First-principles data

Ti$_{2}$W$_{2}$N$_{3}$ in I4/mmm was studied in DFT-PBEsol, where its bulk modulus B$_{0}$ equals 331 GPa.

Y$_{6}$AlGaCN in F-43m was studied in MACE-MPA-0 (machine-learned potential), where its bulk modulus B$_{0}$ equals 87 GPa.

Nb$_{2}$Ta$_{2}$CN$_{3}$ in Pm was studied in SevenNet-l3i5 (machine-learned potential), where its bulk modulus B$_{0}$ equals 330 GPa.

Within PET-OMat-S (machine-learned potential), ScTiNbAu in P4mm is found to have a bulk modulus B$_{0}$ of 108 GPa.

Sr6CuN in C2/m was studied in PET-MAD-S 1.6 (machine-learned potential), where its bulk modulus B$_{0}$ equals 18 GPa.

V$_{3}$Mo$_{5}$ in Im-3m was studied in PET-OMAD-S (machine-learned potential), where its bulk modulus B$_{0}$ equals 229 GPa.

Within PET-OMat-S (machine-learned potential), NbIrSi$_{2}$ in Pmc2$_{1}$ is found to have a bulk modulus B$_{0}$ of 192 GPa.

Within MACE-MPA-0 (machine-learned potential), SnGe9 in Cm is found to have a bulk modulus B$_{0}$ of 67 GPa.

CaSn$_{2}$As in P4/mmm was studied in MACE-MPA-0 (machine-learned potential), where its bulk modulus B$_{0}$ equals 45 GPa.

Within DFT-PBEsol, HfZr3Nb2N6 in P-6m2 is found to have a bulk modulus B$_{0}$ of 289 GPa.

Within HSE12, Ba$_{2}$Ag$_{3}$Ga in Pmm2 is found to have a bulk modulus B$_{0}$ of 31 GPa.

Within Stillinger-Weber (force field), HgZn$_{7}$Se$_{8}$ in P3m1 is found to have a bulk modulus B$_{0}$ of 62 GPa.

ScInCdSe3 in Cmcm was studied in DFT-HSE06 (remark: doubtful: this method may have relaxed the cell to another structure than the given one), where its bulk modulus B$_{0}$ equals 19 GPa.

Within HISS, LaPd$_{2}$In in R-3m is found to have a bulk modulus B$_{0}$ of 81 GPa.

Within DFT-HSE06, HfRuCoSi in F-43m is found to have a bulk modulus B$_{0}$ of 204 GPa.

Within DFT-PBEsol, Li$_{2}$InAlSe$_{4}$ in I-4 is found to have a bulk modulus B$_{0}$ of 36 GPa.

cesium bifluoride (CsHF$_{2}$) in R-3m was studied in DFT-PBEsol, where its bulk modulus B$_{0}$ equals 17 GPa.

Zr$_{8}$Co$_{2}$CuNi in P422 was studied in EAM (force field), where its bulk modulus B$_{0}$ equals 124 GPa.

Within DFT-PBEsol, Al$_{3}$BP$_{3}$As in Pmm2 is found to have a bulk modulus B$_{0}$ of 93 GPa.

Within DFT-PBEsol, TiTaMoAl in F-43m is found to have a bulk modulus B$_{0}$ of 183 GPa.

Y$_{3}$As$_{2}$Bi in P-3m1 was studied in PET-OMat-S (machine-learned potential), where its bulk modulus B$_{0}$ equals 65 GPa.

Within DFT-PBEsol, HfYB$_{4}$ in Pmmm is found to have a bulk modulus B$_{0}$ of 213 GPa.

Within DFT-PBEsol, CuAgGe$_{4}$P$_{6}$ in Cm is found to have a bulk modulus B$_{0}$ of 83 GPa.

MgNbZn$_{2}$ in Fm-3m was studied in DFT-PBEsol, where its bulk modulus B$_{0}$ equals 107 GPa.

Within DFT-PBEsol, LaCoSn$_{5}$ in P4/mmm is found to have a bulk modulus B$_{0}$ of 75 GPa.

IrCuZn$_{4}$ in P4/mmm was studied in PET-OMAD-S (machine-learned potential), where its bulk modulus B$_{0}$ equals 104 GPa.

Within PET-OMat-S (machine-learned potential), CsLiZn$_{2}$P$_{2}$ in P-3m1 is found to have a bulk modulus B$_{0}$ of 39 GPa.

ZnTl$_{2}$SiP$_{4}$ in I-42m was studied in rev-vdW-DF2, where its bulk modulus B$_{0}$ equals 64 GPa.

Within DFT-r2SCAN, CaRu$_{2}$S$_{6}$ in P-31m is found to have a bulk modulus B$_{0}$ of 102 GPa.

Within PET-MAD-S 1.6 (machine-learned potential), Hg3Zn2Te5 in R3m is found to have a bulk modulus B$_{0}$ of 42 GPa.

Ba$_{2}$Sr$_{2}$Zn in P4/mmm was studied in PET-OMat-S (machine-learned potential), where its bulk modulus B$_{0}$ equals 13 GPa.

zirconium silicate (ZrSiO$_{4}$) in P6$_{3}$mc was studied in DFT-PBEsol, where its bulk modulus B$_{0}$ equals 107 GPa. Experiment gives ZrSiO4 (zircon, I41/amd) a bulk modulus of 227 GPa (single crystal, linear P-V fit, static compression XRD).